Calculated properties

DFT (r2SCAN) predicts that the (10-12) surface of Ba(ClO4)2·3H2O in P63/m (ending in O (out of OH2) over OH (out of ClO3H), ClO2 (out of ClO3H), O, 2 O, 2 H (out of OH2) and Cl) has a surface formation energy of 0.19 J/m². DFT (r2SCAN) gives Ti$_{6}$C$_{5}$O in #12 an atomic volume of 10.1 Å3/atom. r2SCAN+rVV10 with HSE06 band edges gives N$_{S}$ in RbYS$_{2}$ in #166 (in the growth that favours it most) an E$_{form}$ (E$_{F}$ at midgap) of 1.63 eV. r2SCAN+rVV10 with HSE06 band edges gives N$_{S}$ in Tl$_{3}$SbS$_{3}$ in #160 (in the growth that favours it most) (remark: further charges may be stable) a formation energy at the VBM for charge state +2 of 2.27 eV, a formation energy at the VBM for charge state +1 of 2.75 eV and a formation energy at the VBM for charge state -1 of 4.22 eV.